First-principles data

rigid-ion Morse (force field) gives ordered Ba0.25Sr0.5Ca0.25O (space group P4/mmm) (remark: doubtful: the cell and its end members may not have kept one structure) a ΔE_mix vs. Pm-3m Sr3CaO4 and Pm-3m Ba3CaO4 of 26.97 meV per atom.